crystal, system, functional, remark, "(+1/-1) transition level below the conduction band minimum (most stable site for each charge state, hydride only for charge -1) [eV]", "(+1/-1) charge transition level below the conduction band minimum, between the most stable site of each charge state [eV]"
interstitial hydrogen in amorphous indium silicon oxide (In:Si = 14:1), S4 (152-atom structural model), HSE06 (relaxed in HSE06), a learned potential made the glass; not checked against measurements; the RPA puts such levels lower in energy, -1.41, -0.87